First-principles data

bare monoclinic-phase HfO2 (-111) substrate, Se atom (in HSe; bonded to H, and to 2 Hf of the surface) of reacted H2Se (split into HSe (on Hf) and H (on O)), areal coverage of 0.76 per square nanometer
functional: PBEsol ΔSCF on r²SCAN+rVV10 geometries
remark: its lab check passed, but had no case like this; its calibration, in a metal, may not carry over; other products may be lower
Se 3d5/2 binding energy (referenced to the vacuum level of the adsorbate-free surface, calibrated to one measured line): 59.33 eV